Computed values

## CdTe(100) (F-43m) on top of OsSi(100) (P213), lattice match 2
r²SCAN+rVV10 results
W_sep: 1.44 J/m2
minimum interfacial distance: 2.69 Å
potential step due to the interface dipole: -0.319 eV

## BaS3(100) (P-421m)/Ba2SnO4(001) (I4/mmm) heterojunction
r²SCAN+rVV10 with HSE06 band edges results
ΔEv (BaS3 relative to Ba2SnO4): -0.248 eV
ΔEc (BaS3 relative to Ba2SnO4): -2.22 eV

## Bi2MoO6(110) (Pca21)/Bi2GeO5(110) (Cmc21) heterojunction
r²SCAN+rVV10 with HSE06 band edges results
ΔEv (Bi2MoO6 relative to Bi2GeO5): 0.0159 eV
ΔEc (Bi2MoO6 relative to Bi2GeO5): -0.470 eV

## (211)-oriented tetragonal intermetallic Sc2MgGa2 surface (space group P4/mbm)
r2SCAN meta-GGA results
work function Φ: 3.9 eV

## monolayer WSSe (S side down) on NbN(100)
r²SCAN+rVV10 results
rigid work of separation: 1.15 J/m2
interfacial separation d_int: 2.74 Å
contact work function: 3.20 eV
vacuum level change (sheet-covered minus bare surface): 0.639 eV

## Hf3AlN(021) (Cmcm) on top of Lu2Si2O7(110) (C2/m)
r²SCAN+rVV10 results
remark: this method failed a lab check: work of separation
W_sep: 1.61 J/m2

## PbSe(110) (Fm-3m)/ZrO2(110) (Pca21) heterojunction
r²SCAN+rVV10 with HSE06 band edges results
ΔEv (PbSe relative to ZrO2): 3.00 eV
ΔEc (PbSe relative to ZrO2): -2.19 eV

## CeO2(111) (Fm-3m) on top of SnSe2(0001) (P-3m1)
r²SCAN+rVV10 results
W_sep: 0.439 J/m2
minimum interfacial distance: 3.35 Å
potential step due to the interface dipole: 0.392 eV